Calculated properties

We ran ωB97M-V/SMD//B3LYP-D4 on the H3PO4-assisted aqueous-phase reaction Ge(GeH3)2(OH)-GeH3 + H2O (Ge–Ge cleavage, Ge cluster model) (3 further explicit waters, etchant at 1 mol/L, direct path with no adduct) (remark: this method missed its lab check) and found that its Gibbs free energy of association of the separated reactants into the reactant complex at 25 °C is 22.8 kJ/mol, its Gibbs energy of the first transition state relative to the separated reactants, Ge-O forms, Ge-Ge breaks and 2 H transfers, 25 °C is 144.3 kJ/mol, its relative Gibbs energy ΔG of the intermediate (bond cleaved, incoming group bound to the central atom, 25 °C, separated reactants as zero) is 143.6 kJ/mol and its relative Gibbs energy of the post-reaction complex (25 °C, separated reactants as zero) is 15.1 kJ/mol. We ran ωB97M-V/C-PCM//B3LYP-D4 on the aqueous cleavage of the Si-Ge bond of Si(GeH3)2(OH)-GeH3 (a cluster model of SiGe) by NH2O⁻ (3 further explicit waters, etchant at 1 mol/L, associative path) (remark: this method missed its lab check) and found that its Gibbs free energy of association of the separated reactants into the reactant complex at 25 °C is -31.6 kJ/mol, its ΔG_TS1 referenced to the separate reactants (Si–O bond making and H transfer, T = 25 °C) is 6.7 kJ/mol, its free energy of intermediate 1 (adduct) at 25 °C with respect to the separated reactants is -21.9 kJ/mol, its Gibbs free energy of the second intermediate (bond cleaved, new group on the central atom) relative to the separated reactants at 25 °C is -27.2 kJ/mol, its ΔG(TS3, H transfer) vs. separated reactants at 25 °C is -20.2 kJ/mol and its relative Gibbs energy of the post-reaction complex (25 °C, separated reactants as zero) is -92.0 kJ/mol. We ran r2SCAN-D4/SMD//B3LYP-D4 on the oxidation of the Si–H bond in the silicon cluster model SiH2(SiH3)–H by aqueous H2SO5 (3 further explicit waters, etchant at 1 mol/L, its parts already together, one-step oxidation) (remark: this method missed its lab check) and found that its Gibbs free energy of association of the separated reactants into the reactant complex at 25 °C is 32.0 kJ/mol, its ΔG‡ relative to separated reactants for Si-O bond formation, H-O bond formation, Si-H bond breaking, O-O bond breaking and H transfer, 25 °C is 77.5 kJ/mol and its relative Gibbs energy of the post-reaction complex (25 °C, separated reactants as zero) is -393.3 kJ/mol. We ran LC-ωPBE-D3(BJ)/SMD//B3LYP-D4 on aqueous F⁻ attack on cluster-modeled low-k organosilicate (Si(CH3)F2-OSiH3) with Si-O bond rupture (3 further explicit waters, etchant at 1 mol/L, associative path) (remark: this method missed its lab check) and found that its Gibbs free energy of association of the separated reactants into the reactant complex at 25 °C is 32.5 kJ/mol, its Gibbs free energy of the first transition state (Si-F bond formation) relative to the separated reactants at 25 °C is 36.7 kJ/mol, its Gibbs free energy change for forming the intermediate adduct from the separated reactants at 25 °C is 21.4 kJ/mol and its relative Gibbs energy of the post-reaction complex (25 °C, separated reactants as zero) is 33.2 kJ/mol. We ran DLPNO-CCSD(T)/CBS//B3LYP-D4 plus ωB97M-V/SMD solvation on the aqueous cleavage of the Si-Sb bond of Si(OH)3-SbH2 (a cluster model of antimony-doped silicon) by F⁻ (3 further explicit waters, etchant at 1 mol/L, associative path) (remark: this method missed its lab check) and found that its Gibbs free energy of association of the separated reactants into the reactant complex at 25 °C is 21.4 kJ/mol, its Gibbs free energy of the first transition state (Si-F bond formation) relative to the separated reactants at 25 °C is 43.3 kJ/mol, its free energy of intermediate 1 (adduct) at 25 °C with respect to the separated reactants is 12.0 kJ/mol, its Gibbs free energy of the second intermediate (bond cleaved, new group on the central atom) relative to the separated reactants at 25 °C is -23.3 kJ/mol, its ΔG(TS3, H transfer) vs. separated reactants at 25 °C is 7.4 kJ/mol and its relative Gibbs energy of the post-reaction complex (25 °C, separated reactants as zero) is -58.8 kJ/mol. When OH⁻-mediated Ge–O bond scission in the GeO2 model cluster Ge(OGeH3)(OH)2-OGeH3 in water (3 further explicit waters, etchant at 1 mol/L, associative path) is calculated with PBE0-D3(BJ)/SMD//B3LYP-D4 (remark: this method missed its lab check), the Gibbs free energy of association of the separated reactants into the reactant complex at 25 °C is -4.5 kJ/mol, the ΔG_TS1 referenced to the separate reactants (Ge–O bond making and H transfer, T = 25 °C) is 32.1 kJ/mol, the Gibbs free energy change for forming the intermediate adduct from the separated reactants at 25 °C is -1.4 kJ/mol, the Gibbs energy at 25 °C of the second transition state, where the germanium–oxygen bond breaks, referenced to infinitely separated reactants is 28.5 kJ/mol and the relative Gibbs energy of the post-reaction complex (25 °C, separated reactants as zero) is -1.6 kJ/mol. When the aqueous cleavage of the Ge-Si bond of GeH(SiH3)(OH)-SiH3 (a cluster model of SiGe) by HF2⁻ with NH4⁺ (3 further explicit waters, etchant at 1 mol/L, its parts already together, direct path with no adduct) is calculated with ωB97M-V/C-PCM//B3LYP-D4 (remark: this method missed its lab check), the Gibbs free energy of association of the separated reactants into the reactant complex at 25 °C is 27.3 kJ/mol, the G(TS) − G(separated reactants) for Ge–F bond making, Ge–Si bond breaking and 2 H transfers at 25 °C is 149.8 kJ/mol and the relative Gibbs energy of the post-reaction complex (25 °C, separated reactants as zero) is -13.3 kJ/mol. We ran ωB97M-V/C-PCM//B3LYP-D4 on Zr-N bond breaking by aqueous HCl etchant on surface-oxidized Zr nitride (surface cluster model ZrF3-NH2) (3 further explicit waters, etchant at 1 mol/L, its parts already together, a path on which the metal first binds the new group) (remark: this method missed its lab check; includes the metal's uptake of water; the metal may hold too few waters) and found that its Gibbs free energy of association of the separated reactants into the reactant complex at 25 °C is -198.0 kJ/mol, its Gibbs free energy of the first transition state (Zr-Cl bond formation) relative to the separated reactants at 25 °C is -179.4 kJ/mol, its relative free energy of the pre-cleavage intermediate carrying a new non-aqua ligand on the metal (25 °C, sum of isolated reactants set to zero) is -198.9 kJ/mol, its G(TS2) − G(separated reactants) for Zr–N bond breaking with H transfer at 25 °C is -160.9 kJ/mol and its relative Gibbs energy of the post-reaction complex (25 °C, separated reactants as zero) is -217.9 kJ/mol. When Ga–N bond cleavage in Ga(OH)F(H2O)-NHGa(OH)2(H2O) (a cluster model of GaN) by HF in aqueous solution (3 further explicit waters, etchant at 1 mol/L, a path on which the metal first binds the new group) is calculated with ωB97M-V/C-PCM//B3LYP-D4 (remark: this method missed its lab check; includes the metal's uptake of water; the metal may hold too few waters; forms with a further bridge, which can be much lower, were left out), the Gibbs free energy of association of the separated reactants into the reactant complex at 25 °C is -4.6 kJ/mol, the Gibbs free energy of the first transition state (Ga-F bond formation) relative to the separated reactants at 25 °C is 2.0 kJ/mol, the relative free energy of the pre-cleavage intermediate carrying a new non-aqua ligand on the metal (25 °C, sum of isolated reactants set to zero) is -39.9 kJ/mol, the Gibbs energy at 25 °C of the second transition state, where the gallium–nitrogen bond breaks, referenced to infinitely separated reactants is 24.1 kJ/mol and the relative Gibbs energy of the post-reaction complex (25 °C, separated reactants as zero) is -37.2 kJ/mol. We ran PBE0-D3(BJ)/SMD//B3LYP-D4 on Si–C bond cleavage by aqueous OH⁻ in the low-k organosilicate cluster model Si(OH)3-CH3 (2 further explicit waters, etchant at 1 mol/L, associative path) (remark: this method missed its lab check) and found that its Gibbs free energy of association of the separated reactants into the reactant complex at 25 °C is -9.5 kJ/mol, its Gibbs free energy of the first transition state (Si-O bond formation) relative to the separated reactants at 25 °C is 43.0 kJ/mol, its Gibbs free energy change for forming the intermediate adduct from the separated reactants at 25 °C is 32.4 kJ/mol, its ΔG(isolated reactants → transition state 2) for Si–C cleavage accompanied by H transfer at 25 °C is 117.3 kJ/mol and its relative Gibbs energy of the post-reaction complex (25 °C, separated reactants as zero) is -92.8 kJ/mol. We ran ωB97M-V/C-PCM//B3LYP-D4 on HF2⁻-mediated Si–O bond scission in the SiO2 model cluster Si(OH)2F-OSiH3 in water (1 further explicit water, etchant at 1 mol/L, associative path) (remark: this method missed its lab check; with so few waters the separated reactants lie too high, so the etchant seems too reactive) and found that its Gibbs free energy of association of the separated reactants into the reactant complex at 25 °C is 1.6 kJ/mol, its Gibbs free energy of the first transition state (Si-F bond formation) relative to the separated reactants at 25 °C is 19.8 kJ/mol, its Gibbs free energy change for forming the intermediate adduct from the separated reactants at 25 °C is 4.6 kJ/mol, its G(TS2) − G(separated reactants) for Si–O bond breaking with H transfer at 25 °C is 35.0 kJ/mol and its relative Gibbs energy of the post-reaction complex (25 °C, separated reactants as zero) is -12.3 kJ/mol. We ran LC-ωPBE-D3(BJ)/SMD//B3LYP-D4 on the aqueous Si-O bond cleavage by F⁻ in the silylated oxide or low-k film cluster model Si(CH2CH2CF3)(CH3)2-OSiH3 (3 further explicit waters, etchant at 1 mol/L, associative path) (remark: this method missed its lab check) and found that its Gibbs free energy of association of the separated reactants into the reactant complex at 25 °C is 40.9 kJ/mol, its Gibbs free energy of the first transition state (Si-F bond formation) relative to the separated reactants at 25 °C is 97.1 kJ/mol, its Gibbs free energy change for forming the intermediate adduct from the separated reactants at 25 °C is 89.3 kJ/mol, its Gibbs energy at 25 °C of the second transition state, where the silicon–oxygen bond breaks, referenced to infinitely separated reactants is 94.1 kJ/mol and its relative Gibbs energy of the post-reaction complex (25 °C, separated reactants as zero) is 66.7 kJ/mol. When the aqueous oxidation of the Si-Si bond of Si(OH)-Si at a corner of a ten-atom cage cut from silicon and capped with H, as on a (111) face (a cluster model of silicon) by peracetic acid with HF (3 further explicit waters, etchant at 1 mol/L, its parts already together, multistep oxidation) is calculated with PBE0-D3(BJ)/SMD//B3LYP-D4 (remark: this method missed its lab check), the Gibbs free energy of association of the separated reactants into the reactant complex at 25 °C is 10.1 kJ/mol, the ΔG_TS1 vs. isolated reactants (Si–O bond making plus 2 H transfers, T = 25 °C) is 75.4 kJ/mol, the Gibbs free energy change for forming the intermediate adduct from the separated reactants at 25 °C is 63.7 kJ/mol, the ΔG(TS2) vs. separated reactants (Si–O forming, Si–Si and O–O breaking, 25 °C) is 76.9 kJ/mol and the relative Gibbs energy of the post-reaction complex (25 °C, separated reactants as zero) is -466.8 kJ/mol. We ran ωB97M-V/C-PCM//B3LYP-D4 on the aqueous cleavage of the Si-Si bond of SiH(SiH3)2-SiH3 (a cluster model of silicon) by OH⁻ (2 further explicit waters, etchant at 1 mol/L, associative path) (remark: this method missed its lab check) and found that its Gibbs free energy of association of the separated reactants into the reactant complex at 25 °C is 37.0 kJ/mol, its Gibbs free energy of the first transition state (Si-O bond formation) relative to the separated reactants at 25 °C is 30.0 kJ/mol, its free energy of intermediate 1 (adduct) at 25 °C with respect to the separated reactants is 9.3 kJ/mol, its ΔG‡ of TS2 (Si–Si scission, 25 °C) measured from the separated reactants is 38.1 kJ/mol, its Gibbs free energy of the second intermediate (bond cleaved, new group on the central atom) relative to the separated reactants at 25 °C is 23.3 kJ/mol and its ΔG(TS3, H transfer) vs. separated reactants at 25 °C is 26.5 kJ/mol. We ran r2SCAN-D4/SMD//B3LYP-D4 on the aqueous cleavage of the Si-C bond of SiF3-C2H5 (a cluster model of a low-k film, as made or after a plasma) by OH⁻ (3 further explicit waters, etchant at 1 mol/L, associative path) (remark: this method missed its lab check) and found that its Gibbs free energy of association of the separated reactants into the reactant complex at 25 °C is 32.0 kJ/mol, its ΔG_TS1 referenced to the separate reactants (Si–O bond making and H transfer, T = 25 °C) is 34.1 kJ/mol, its Gibbs free energy change for forming the intermediate adduct from the separated reactants at 25 °C is -39.5 kJ/mol, its ΔG(TS2) relative to separated reactants at 25 °C, Si–O forms, Si–C breaks and H transfers is 84.8 kJ/mol and its relative Gibbs energy of the post-reaction complex (25 °C, separated reactants as zero) is -150.0 kJ/mol. When the reaction in water of the HF2⁻ anion with the silicon nitride model compound Si(NH2)3-NH2 to break the Si–N bond (6 further explicit waters, etchant at 1 mol/L, associative path) is calculated with LC-ωPBE-D3(BJ)/SMD//B3LYP-D4 (remark: this method missed its lab check), the Gibbs free energy of association of the separated reactants into the reactant complex at 25 °C is -7.3 kJ/mol, the Gibbs free energy of the first transition state (Si-F bond formation) relative to the separated reactants at 25 °C is 15.7 kJ/mol, the Gibbs free energy change for forming the intermediate adduct from the separated reactants at 25 °C is -36.6 kJ/mol, the Gibbs energy at 25 °C of the second transition state, where the silicon–nitrogen bond breaks, referenced to infinitely separated reactants is -7.9 kJ/mol and the relative Gibbs energy of the post-reaction complex (25 °C, separated reactants as zero) is -54.4 kJ/mol. When aqueous-phase Al–O bond scission by HF + H3O⁺ in the Al2O3 model cluster AlF2(H2O)-OAl(OH)2(H2O) (3 further explicit waters, etchant at 1 mol/L, its parts already together, a path on which the metal first binds the new group) is calculated with PBE0-D3(BJ)/SMD//B3LYP-D4 (remark: this method missed its lab check; includes the metal's uptake of water; the metal may hold too few waters; forms with a further bridge, which can be much lower, were left out), the Gibbs free energy of association of the separated reactants into the reactant complex at 25 °C is -50.9 kJ/mol, the Gibbs free energy of the first transition state (Al-F bond formation) relative to the separated reactants at 25 °C is -42.0 kJ/mol, the relative free energy of the pre-cleavage intermediate carrying a new non-aqua ligand on the metal (25 °C, sum of isolated reactants set to zero) is -79.3 kJ/mol, the Gibbs energy at 25 °C of the second transition state, where the aluminum–oxygen bond breaks, referenced to infinitely separated reactants is -48.0 kJ/mol and the relative Gibbs energy of the post-reaction complex (25 °C, separated reactants as zero) is -61.7 kJ/mol. We ran ωB97M-V/C-PCM//B3LYP-D4 on the wet chemical oxidation of the Ge-Se bond in GeSe (cluster model GeH2(OH)-SeGeH3) by aqueous H2O2 (3 further explicit waters, etchant at 1 mol/L, multistep oxidation) (remark: this method missed its lab check) and found that its Gibbs free energy of association of the separated reactants into the reactant complex at 25 °C is 27.2 kJ/mol, its Gibbs energy of the first intermediate relative to the separated reactants (with the bond whole after the oxidant has split, 25 °C) is -53.6 kJ/mol, its G(TS2, 2 H transfers) − G(separated reactants) at 25 °C is -36.7 kJ/mol, its Gibbs energy of the second intermediate relative to the separated reactants (with the bond whole after the oxidant has split, 25 °C) is -68.4 kJ/mol, its Gibbs energy of the third transition state relative to the separated reactants (Ge-O forms, Ge-Se breaks and H transfer, 25 °C) is -61.4 kJ/mol and its relative Gibbs energy of the post-reaction complex (25 °C, separated reactants as zero) is -166.6 kJ/mol. We ran ωB97M-V/C-PCM//B3LYP-D4 on the aqueous cleavage of the Ti-N bond of Ti(OH)3-NHTi(OH)3 (a cluster model of the oxidised surface of a nitride of Ti) by HF (3 further explicit waters, etchant at 1 mol/L, a path on which the metal first binds the new group) (remark: this method missed its lab check; includes the metal's uptake of water; the metal may hold too few waters; forms with a further bridge, which can be much lower, were left out) and found that its Gibbs free energy of association of the separated reactants into the reactant complex at 25 °C is -44.7 kJ/mol, its relative free energy of the pre-cleavage intermediate carrying a new non-aqua ligand on the metal (25 °C, sum of isolated reactants set to zero) is -79.0 kJ/mol and its relative Gibbs energy of the post-reaction complex (25 °C, separated reactants as zero) is -135.2 kJ/mol. When the aqueous cleavage of the Si-O bond of Si(OSiH3)(CH3)2-OSiH3 (a cluster model of a low-k organosilicate) by OH⁻ with N(CH3)4⁺ (3 further explicit waters, etchant at 1 mol/L, its parts already together, associative path) is calculated with PBE0-D3(BJ)/SMD//B3LYP-D4 (remark: this method missed its lab check), the Gibbs free energy of association of the separated reactants into the reactant complex at 25 °C is 27.4 kJ/mol, the Gibbs free energy of the first transition state (Si-O bond formation) relative to the separated reactants at 25 °C is 64.2 kJ/mol, the Gibbs free energy change for forming the intermediate adduct from the separated reactants at 25 °C is 43.3 kJ/mol, the Gibbs energy at 25 °C of the second transition state, where the silicon–oxygen bond breaks, referenced to infinitely separated reactants is 53.9 kJ/mol and the relative Gibbs energy of the post-reaction complex (25 °C, separated reactants as zero) is -7.9 kJ/mol. We ran r2SCAN-D4/SMD//B3LYP-D4 on Si–Br bond scission by HF2⁻(aq) in the Si(SiH3)3–Br cluster representing a halogen-etched Si surface (2 further explicit waters, etchant at 1 mol/L, associative path) (remark: this method missed its lab check) and found that its Gibbs free energy of association of the separated reactants into the reactant complex at 25 °C is 18.8 kJ/mol, its Gibbs free energy change for forming the intermediate adduct from the separated reactants at 25 °C is -11.9 kJ/mol and its relative Gibbs energy of the post-reaction complex (25 °C, separated reactants as zero) is -25.1 kJ/mol. When breaking of the Si-O bond in Si(C(CH3)3)(OH)2-OSiH3 by H3PO4 in water (a low-k film or silane monolayer modelled as a cluster) (3 further explicit waters, etchant at 1 mol/L, associative path) is calculated with PBE0-D3(BJ)/SMD//B3LYP-D4 (remark: this method missed its lab check), the Gibbs free energy of association of the separated reactants into the reactant complex at 25 °C is 11.9 kJ/mol, the ΔG_TS1 referenced to the separate reactants (Si–O bond making and H transfer, T = 25 °C) is 89.0 kJ/mol, the free energy of intermediate 1 (adduct) at 25 °C with respect to the separated reactants is 69.4 kJ/mol, the ΔG of the second intermediate vs. separated reactants (adduct, 25 °C) is 97.6 kJ/mol, the ΔG(separated reactants → adduct IM3) at 25 °C is 87.6 kJ/mol and the Gibbs free energy change at 25 °C on going from the separated reactants to transition state 4 (breaking of the Si-O bond) is 88.6 kJ/mol. When the aqueous cleavage of the Si-C bond of SiF3-CH=CH2 (a cluster model of a low-k film, as made or after a plasma) by F⁻ (3 further explicit waters, etchant at 1 mol/L, associative path) is calculated with DLPNO-CCSD(T)/CBS//B3LYP-D4 plus ωB97M-V/SMD solvation (remark: this method missed its lab check), the Gibbs free energy of association of the separated reactants into the reactant complex at 25 °C is 34.2 kJ/mol, the free energy of intermediate 1 (adduct) at 25 °C with respect to the separated reactants is -14.0 kJ/mol, the G_rel(TS2) at 25 °C (Si–O bond making, isolated reactants = 0) is 11.6 kJ/mol, the ΔG of the second intermediate vs. separated reactants (adduct, 25 °C) is 11.5 kJ/mol, the free energy of transition state 3 relative to the isolated reactants, Si-C rupture and H transfer, 25 °C is 108.8 kJ/mol and the relative Gibbs energy of the post-reaction complex (25 °C, separated reactants as zero) is -110.8 kJ/mol. When the aqueous cleavage of the Si-Si bond of SiF2-Si on an edge of a ten-atom cage cut from silicon and capped with H, as on a (100) face (a cluster model of silicon) by OH⁻ with N(CH3)4⁺ (3 further explicit waters, etchant at 1 mol/L, its parts already together, associative path) is calculated with ωB97M-V/C-PCM//B3LYP-D4 (remark: this method missed its lab check), the Gibbs free energy of association of the separated reactants into the reactant complex at 25 °C is 40.4 kJ/mol, the free energy of intermediate 1 (adduct) at 25 °C with respect to the separated reactants is -69.7 kJ/mol, the ΔG‡ of TS2 (Si–Si scission, 25 °C) measured from the separated reactants is -47.7 kJ/mol, the Gibbs free energy of the second intermediate (bond cleaved, new group on the central atom) relative to the separated reactants at 25 °C is -55.8 kJ/mol, the ΔG(TS3, H transfer) vs. separated reactants at 25 °C is -54.6 kJ/mol and the relative Gibbs energy of the post-reaction complex (25 °C, separated reactants as zero) is -168.6 kJ/mol.